DFT results

C₁₀H₁₀BCl₃CuF₄N₂S₂ (P1̄); r2SCAN+rVV10; number of electrons in occupied 2p states per B atom: 0.8; VBM-referenced center of mass of the occupied B 2p partial DOS: -6.95 eV; number of electrons in occupied 2p states per C atom: 2.7; VBM-referenced center of mass of the occupied C 2p partial DOS: -5.56 eV; number of electrons in occupied 3p states per S atom: 3.8; VBM-referenced center of mass of the occupied S 3p partial DOS: -3.41 eV
Ca₂IrNi₃P₄ (P4̄m2); DFT (r2SCAN); number of electrons in occupied 3d states per Ni atom: 8.9; band center ε_3d − EF of occupied Ni states: -2.67 eV; number of electrons in occupied 5d states per Ir atom: 8.1; band center ε_5d − EF of occupied Ir states: -3.72 eV; number of electrons in occupied 3p states per P atom: 3.9; band center ε_3p − EF of occupied P states: -4.69 eV
AsCo₂ (Amm2); DFT (r2SCAN); number of electrons in occupied 3d states per Co atom: 7.9; band center ε_3d − EF of occupied Co states: -2.11 eV; number of electrons in occupied 4s states per As atom: 1.6; band center ε_4s − EF of occupied As states: -12.81 eV; number of electrons in occupied 4p states per As atom: 3.8; band center ε_4p − EF of occupied As states: -5.32 eV
Ag₂F₈NiTl (P2/m); r2SCAN+U; number of electrons in occupied 3d states per Ni atom: 8.1; VBM-referenced center of mass of the occupied Ni 3d partial DOS: -2.86 eV; number of electrons in occupied 2p states per F atom: 5.7; VBM-referenced center of mass of the occupied F 2p partial DOS: -4.15 eV
C10H6CdN12 (I41/amd); r2SCAN+rVV10; number of electrons in occupied 1s states per H atom: 0.7; VBM-referenced center of mass of the occupied H 1s partial DOS: -5.76 eV
CaGaIn₃ (C2/m); DFT (r2SCAN); number of electrons in occupied 4p states per Ga atom: 2.3; band center ε_4p − EF of occupied Ga states: -3.18 eV
AuInSn (P1̄); DFT (r2SCAN); number of electrons in occupied 5s states per Sn atom: 1.6; band center ε_5s − EF of occupied Sn states: -7.21 eV; number of electrons in occupied 5p states per Sn atom: 2.5; band center ε_5p − EF of occupied Sn states: -3.66 eV
L12 Fe3Pt (Pm-3m); DFT (r2SCAN); number of electrons in occupied 3d states per Fe atom: 6.6; band center ε_3d − EF of occupied Fe states: -3.00 eV; number of electrons in occupied 5d states per Pt atom: 9.1; band center ε_5d − EF of occupied Pt states: -4.03 eV
Hf3MnAl3Ge2 (P-62m); DFT (r2SCAN); number of electrons in occupied 4s states per Ge atom: 1.2; band center ε_4s − EF of occupied Ge states: -10.07 eV; number of electrons in occupied 4p states per Ge atom: 3.1; band center ε_4p − EF of occupied Ge states: -4.11 eV
Y2InAl2 (Cmmm); DFT (r2SCAN); number of electrons in occupied 4d states per Y atom: 2.2; band center ε_4d − EF of occupied Y states: -1.75 eV; number of electrons in occupied 5s states per In atom: 1.1; band center ε_5s − EF of occupied In states: -5.73 eV; number of electrons in occupied 5p states per In atom: 2.2; band center ε_5p − EF of occupied In states: -2.10 eV
Al₇Ba₂Si (P4̄m2); DFT (r2SCAN); number of electrons in occupied 5p states per Ba atom: 5.9; band center ε_5p − EF of occupied Ba states: -13.72 eV; number of electrons in occupied 3p states per Al atom: 2.4; band center ε_3p − EF of occupied Al states: -3.06 eV; number of electrons in occupied 3p states per Si atom: 2.9; band center ε_3p − EF of occupied Si states: -3.30 eV
MoNb₂O₉Sr₃ (P3̄m1); r2SCAN+U; number of electrons in occupied 4d states per Nb atom: 2.8; band center ε_4d − EF of occupied Nb states: -6.50 eV; number of electrons in occupied 4d states per Mo atom: 4.2; band center ε_4d − EF of occupied Mo states: -4.67 eV; number of electrons in occupied 2p states per O atom: 5.1; band center ε_2p − EF of occupied O states: -5.80 eV
Ac2Sn2O7 (Fd-3m); DFT (r2SCAN); number of electrons in occupied 6d states per Ac atom: 1.0; VBM-referenced center of mass of the occupied Ac 6d partial DOS: -1.99 eV; number of electrons in occupied 5f states per Ac atom: 0.4; VBM-referenced center of mass of the occupied Ac 5f partial DOS: -1.70 eV; number of electrons in occupied 5s states per Sn atom: 0.7; VBM-referenced center of mass of the occupied Sn 5s partial DOS: -5.68 eV
B₂GaNb₅ (I4/mcm); DFT (r2SCAN); number of electrons in occupied 2p states per B atom: 2.5; band center ε_2p − EF of occupied B states: -3.08 eV
In3Ga2Sn4 (C2/c); DFT (r2SCAN); number of electrons in occupied 4p states per Ga atom: 2.0; band center ε_4p − EF of occupied Ga states: -3.65 eV; number of electrons in occupied 5s states per Sn atom: 1.4; band center ε_5s − EF of occupied Sn states: -6.90 eV; number of electrons in occupied 5p states per Sn atom: 2.4; band center ε_5p − EF of occupied Sn states: -3.02 eV
OPdSc₂Zr (P4/mmm); DFT (r2SCAN); number of electrons in occupied 2p states per O atom: 4.9; band center ε_2p − EF of occupied O states: -7.26 eV